DFT results

Formula  Symmetry  System  Theory  Remark  Result  experimental value
cubic strontium fluoride (111)/silica(001) [I-42d] interface  -  -  r2SCAN+rVV10 with HSE06 band edges  -  valence band offset of SrF2 with respect to SiO2 -0.228 eV; conduction band offset of SrF2 with respect to SiO2 1.02 eV  -
Pm-3m YB6(111) on P63mc GaN(11-20)  -  -  r2SCAN+rVV10  this method failed a lab check: work of separation  interface separation energy 1.92 J m-2  -
cubic calcium selenide (100)/cubic barium selenide (100) interface  -  -  r2SCAN+rVV10  -  interface separation energy 0.373 J m-2; minimum distance across the interface d_min 3.32 Å; interface dipole 0.207 eV  -
hexagonal magnesium(0001)/tetragonal BaNb7O9(001) interface  -  -  r2SCAN+rVV10  -  interface separation energy 1.05 J m-2; minimum distance across the interface d_min 2.11 Å; ΔΦ (Mg relative to BaNb7O9) 0.806 eV  -
rhombohedral barium hexafluorosilicate (11-20)/hexagonal CaIn2P2(0001) interface  -  -  r2SCAN+rVV10  -  interface separation energy 0.518 J m-2; minimum distance across the interface d_min 2.54 Å; interface dipole -0.704 eV  -
P3121 AlPO4(0001) on P3121 GeO2(10-10), fit 2  -  -  r2SCAN+rVV10  -  minimum distance across the interface d_min 1.71 Å  -
cubic beryllium sulfide (110)/rhombohedral KErTe2(10-14) interface  -  -  r2SCAN+rVV10  -  interface separation energy 0.541 J m-2; minimum distance across the interface d_min 2.51 Å; interface dipole 0.606 eV  -
orthorhombic silver sulfate (001)/orthorhombic disilicon dinitride oxide (010) interface  -  -  r2SCAN+rVV10  -  interface separation energy 1.38 J m-2; minimum distance across the interface d_min 1.71 Å; interface dipole -0.445 eV  -
Im-3m Mo(110) on Pnma YAlO3(001)  -  -  r2SCAN+rVV10  -  minimum distance across the interface d_min 2.06 Å; interface dipole 1.34 eV  -
Cd9O2S7  P-4m2  -  DFT-r2SCAN  -  magnetic moment per atom 0.00 Bohr magnetons per atom  -
InAsP (P content 25%)/InAsP (P content 62.5%) heterostructure (substrate: InAs0.625P0.375(001))  -  -  HSE06 with spin–orbit coupling  -  conduction band offset of InAs0.375P0.625 with respect to InAs0.75P0.25 0.164 eV; valence band offset of InAs0.75P0.25 with respect to InAs0.375P0.625 0.152 eV; calculated energy gap of InAs0.75P0.25 0.547 eV; calculated energy gap of InAs0.375P0.625 0.864 eV  -
η-Mn3N2  I4/mmm  -  r2SCAN+rVV10  -  formation energy per atom -0.64 eV/atom  formation enthalpy -204.2 kJ/mol (tetragonal)
F-43m InAs(111)A on P-3m1 Ge2Sb2Te5(0001)  -  -  r2SCAN+rVV10 with HSE06 band edges  -  valence band offset of InAs with respect to Ge2Sb2Te5 0.304 eV; conduction band offset of InAs with respect to Ge2Sb2Te5 0.261 eV  -
NbW9  P2/m  (102)-oriented surface  DFT-r2SCAN  -  E_vac − EF 4.51 eV  -
tetragonal lanthanum oxybromide (001)/monoclinic Ba2ZnO3(001) interface  -  -  r2SCAN+rVV10 with HSE06 band edges  -  valence band offset of LaOBr with respect to Ba2ZnO3 -2.23 eV; conduction band offset of LaOBr with respect to Ba2ZnO3 -1.68 eV  -
iridium(001)/polar orthorhombic hafnia-structured zirconia(210) stack  -  -  r2SCAN+rVV10  -  interfacial separation 1.99 Å  -